| Formula | Case | Functional | Result |
|---|---|---|---|
| gaseous Mn(OH)2 | name: dihydroxomanganese | ωB97M-V//ωB97X-D3(BJ) | Mn 4s weight in the excess-electron MO of the relaxed anion 60 %; Mn 3d weight in the excess-electron MO of the relaxed anion 23 %; contribution from outside the free atoms' occupied shells to the extra electron's orbital in the optimised anion 13 %; rms radius of the added electron's orbital at the anion equilibrium geometry 2.4 Å |
| gaseous MnCl2 | name: manganese dichloride | ωB97M-V//ωB97X-D3(BJ) | Mn 4s weight in the excess-electron MO of the relaxed anion 53 %; Mn 3d weight in the excess-electron MO of the relaxed anion 43 %; rms radius of the added electron's orbital at the anion equilibrium geometry 1.8 Å |